First-principles data

With WC, we obtain for ordered Mg0.5Cd0.5CoNiIn (P-4m2) (1/1 SL) a net magnetization of 0.11 Bohr magnetons per atom.

Calculations on Sr4RhAu (Pmmn) (2/2 SL) with r²SCAN yield a volume per atom of 34.4 A^3/atom.

Calculations on ordered AgAl0.5Ga0.5O2 (R-3m) (1/1 SL) with vdW-DF2 (remark: doubtful) yield a reciprocal of the direction-averaged inverse hole effective mass of 0.788 mₑ.

With HSE06, we obtain for AgInSTe (R3m) a N(E) within ~0.4 eV of EF of 0.203 states/eV per atom.

Calculations on Ga2Se2S (I41md) with GGA-PBEsol yield a strong-absorption onset (α = 10 μm⁻¹) of 2.918 eV, an optical reflectance for 589 nm light of 24.20 %, a real part of the complex refractive index at 589 nm of 2.931, an absorption index k at 589 nm of 0.115, a real part of the complex refractive index at 193 nm of 1.779 and an absorption index k at 193 nm of 2.124.

With GGA-PBEsol, we obtain for MgAu3 (Pmmn) an enthalpy of formation of -0.42 eV per atom.

Calculations on Sr2Ag2PBi (P3m1) with GGA-PBEsol yield an enthalpy of formation of -0.64 eV per atom.

With PET-OMat-S (machine-learned potential), we obtain for MoPdCoNiGe2 (P4mm) (1/1 SL) a bulk modulus K of 176 GPa.